Calculated properties

[r2SCAN+rVV10] Cs3NaU2S6 (space group C2/m): site moments (U) = 1.95 μB
[r2SCAN meta-GGA] V₅WAl₂ (space group Pbam): site moments (W) = -0.06 μB
[r2SCAN+rVV10] Cs₅PtSb₂ (space group R3̄m): site moments (Pt) = 0.28 μB, site moments (Sb) = 0.08 μB
[r2SCAN meta-GGA] PdPtAu (space group P3m1): site moments (Pd) = 0.23 μB, site moments (Pt) = 0.15 μB
[r2SCAN meta-GGA] PbTcO₄ (space group P2₁/c): site moments (Tc) = 0.42 μB
[r2SCAN meta-GGA] NaNiUSe₃ (space group Cmcm): site moments (Ni) = -0.84 μB, site moments (U) = 1.98 μB
[r2SCAN+U] Cs₂CuPdO₄ (space group Amm2): site moments (Pd) = 0.36 μB
[r2SCAN meta-GGA] Ca2TiNi3As4 (space group P-4m2): site moments (Ti) = 0.26 μB
[r2SCAN meta-GGA] Cs3K2UO6 (space group C2/m): site moments (U) = 0.05 μB
[r2SCAN meta-GGA] NbCoNi₄ (space group F4̄3m): site moments (Nb) = -0.22 μB, site moments (Co) = 1.81 μB, site moments (Ni) = 0.21 μB
[r2SCAN+rVV10] Cr₂Te₂ICl (space group Pmm2): site moments (I) = -0.03 μB
[r2SCAN meta-GGA] FePd₄Cu₄ (space group I4/mmm): site moments (Fe) = 3.45 μB, site moments (Pd) = 0.16 μB, site moments (Cu) = 0.05 μB